Computed values

PBE+D3(BJ) gives trigonal HfSSe (space group P-3m1, #164) a cell parameter a of 3.657 angstrom, a lattice parameter c of 23.69 angstrom, a crystallographic density Dx of 7.009 g/cm3, a mean nearest-neighbour (NN) spacing of 2.579 angstrom and an average interlayer spacing of 5.922 angstrom.

PBE+D3(BJ) gives phosphorus at the tellurium position (PTe) in hexagonal HfWS2Te2 (space group P-6m2, #187) (substituted fraction x = 1/8) a cell parameter a of 3.247 angstrom, a lattice parameter c of 13.81 angstrom, a mean distance between the dopant and its 12 nearest neighbours of 3.276 angstrom and a volume change per atom of -1.288 %.

rev-vdW-DF2 predicts that As substituting for Te (next to 3 W) in WMoTe4 (space group P-6m2) (1 in 16) has a cell parameter a of 3.533 angstrom, a lattice parameter c of 13.81 angstrom, a mean distance between the dopant and its 3 nearest neighbours of 2.545 angstrom and a volume change per atom of -2.127 %.

PBEsol predicts that P substituting for S in Ge2STe (space group Pm) (25% P) has a cell parameter a of 4.157 angstrom, a cell parameter along the b axis of 3.875 angstrom, a lattice parameter c of 5.826 angstrom, a mean distance between the dopant and its 3 nearest neighbours of 2.467 angstrom and a volume change per atom of -2.004 %.